Simulation summary

Crystal, Theory, Remark, Thermochemical threshold energy at 0 K [eV]
gas-phase dissociative electron attachment e⁻ + ZnMe(OiPr) → ZnMe + OiPr⁻, r2SCAN-D4//ωB97X-D3(BJ), not checked against measurements, 1.98